| Compound | System | Theory | Remark | Relative contribution of the named vibration to the band [%] |
|---|---|---|---|---|
| amorphous SiO2 with 4.1 OH per nm² | band of the bend of OH bonded to Si (mixed with the motion of the slab's own bonds; the higher in wavenumber of 2 such; one mode per cell) at the reacting site before the step O-H* + Si2Cl6 → O-Si(SiCl3)Cl2* + HCl (SiCl3 = trichlorosilyl), 1.5 nm² cell | r2SCAN+rVV10 | one small patch, and a learned potential made the glass; less sure, as it couples to atoms that were held | 66 |
| clean (110) surface of molybdenum | band of the symmetric stretch of H bonded to B and Mo (mixed with the antisymmetric stretch of H bonded to B and Mo; the 2nd highest in wavenumber of 3 such; one mode per cell) at the reacting site after the step BH3 → BH2* + H*, cell area 1.1 nm² | r2SCAN+rVV10 | the product may have lower forms | 69 |